Simulation summary

We ran DFT (PBEsol) on the (111) facet of BRh₆Sc₂ in Fm3̄m (9.1 Å thick) and found that its work function φ is 4.71 eV. We ran SOGGA on the (101) facet of Au₄RhY₅ in P4/mmm (10.3 Å thick) and found that its work function φ is 3.58 eV. When the (112̄0) facet of CCrNNb in R3m (6.1 Å thick) is calculated with DFT (r2SCAN) (remark: doubtful), the work function φ is 3.96 eV. When the (100) surface of TaMo in P4/nmm (8.0 Å film) is calculated with vdW-DF3-opt1, the work function φ is 4.14 eV. We ran DFT (PBEsol) on the (100) facet of BaCuGe₃ in I4mm (9.0 Å thick) and found that its work function φ is 3.60 eV. When the (001) facet of NiRh₈ in I4/mmm (7.5 Å thick) is calculated with HISS, the work function φ is 5.36 eV. We ran DFT (r2SCAN) on Zn_{In} in a sheet of GeInSbTe₄ (1 of 4 replaced) (remark: doubtful) and found that its work function φ is 4.95 eV. We ran DFT (r2SCAN) on the (112̄0) facet of LaSiZn in P6₃/mmc (6.3 Å thick) and found that its work function φ is 3.67 eV. We ran BLYP on the (112̄0) facet of C₄HfMoZr₂ in R3m (6.5 Å thick) and found that its work function φ is 2.65 eV. We ran HSEsol on a 2D slab of MoSe₈Ti₂Zr in C2/m (1 ML) (remark: doubtful: this k-mesh is coarse for a metal) and found that its work function φ is 5.72 eV. We ran hybrid DFT (HSE06) on a (010) slab of Pt₂Si₃Ta (thickness: approx. 9 Å, indexing: ordered cell, substitution: V for outermost Ta) and found that its work function φ is 4.22 eV. When the (100) facet of Au₂Cu in Pnma (8.3 Å thick) is calculated with BLYP, the work function φ is 4.57 eV.